Fe$_{2}$B$_{3}$ (space group P2$_{1}$/m, No. 11) was studied in r²SCAN (remark: the magnetic order is undecided), where its total magnetic moment per atom equals 0.0 μ_B/atom.
Within r²SCAN, Ni$_{6}$PdPt (space group Fm$\bar{3}$m, No. 225) is found to have a maximum local magnetic moment of 0.87 Bohr magnetons, a J$_{s}$ of 0.67 T, an abs((N_↑ − N_↓)/(N_↑ + N_↓)) at E$_{F}$ of 75 % and a ferromagnetic stabilization energy relative to the lowest competing magnetic order of 62 meV per magnetic atom.